Within r²SCAN, Pd4Cu3Te [Fmmm] is found to have a worst-axis ρ0λ of 20.8 ×10⁻¹⁶ Ω m².